{"formula": "orthorhombic GeSe", "case": "Crᵢ", "xc": "DFT-HSE06", "remark": "a lower state may be missing; less sure for a partly filled d or f shell; a charge may not be stable; this method missed its lab check", "transition level above valence band (+1/0) [eV]": 1.13, "transition level below conduction band (+1/0) [eV]": 0.24, "transition level above valence band (0/-1) [eV]": 1.16, "transition level below conduction band (0/-1) [eV]": 0.21}
{"formula": "bulk SnF4", "sg": "I4/mmm", "case": "etch reaction SnF4(s) + N2H4(g) → SnF4(N2H4)(g)", "xc": "r2SCAN+rVV10", "overall reaction energy per atom removed [eV]": 0.65}
{"formula": "HfB2", "sg": "P6/mmm", "case": "interstitial Sn", "xc": "DFT-r2SCAN", "remark": "not checked against measurements; may not be converged with the cell's size; it pushes an atom of B off its site", "solution energy (against bulk Sn) [eV]": 13.89}
{"formula": "reaction Ru(cyclo[CH2CHCHCHCHCH])(PhEt)* → Ru(PhEt)* + cyclo[CH2CHCHCHCHCH]* on Ru(10-11)", "case": "PhEt: ethylbenzene", "xc": "RPBE//rev-vdW-DF2", "remark": "an adsorbate's ring lies on the surface, and has nearly left its metal; the saddle is mainly another motion than the bond's breaking", "activation barrier from the adsorbed reactant [eV]": 0.37}